Computed values

T-phase (P42/nmc) HfO2 (100) film with 8 layers of metal ions and vacuum on both sides, indexed on a 3.6 × 3.6 × 5.2 Å cell, bare by HSE06 on r²SCAN+rVV10 geometries (remark: not checked against measurements) => bulk energy of the parent phase with respect to monoclinic P21/c bulk 154.7 meV per cation
free-standing (001) slab of nonpolar orthorhombic (Pbcn) ZrO2 with 6 cation layers, indexed on a 5.0 × 5.6 × 5.2 Å cell, with 1 H2O taken up on each face per 28 Å² cell by r²SCAN+rVV10 (remark: not checked against measurements) => bulk energy of the parent phase with respect to monoclinic P21/c bulk 142.5 meV per cation
T-phase (P42/nmc) Hf0.5Zr0.5O2 (110) film with 6 layers of metal ions and vacuum on both sides, indexed on a 3.6 × 3.6 × 5.2 Å cell, Hf and Zr in alternate planes, with 1 × (3 O replaced by 2 N) on each face per 26 Å² cell by PBEsol on r²SCAN+rVV10 geometries (remark: not checked against measurements) => bulk energy of the parent phase with respect to monoclinic P21/c bulk 106.6 meV per cation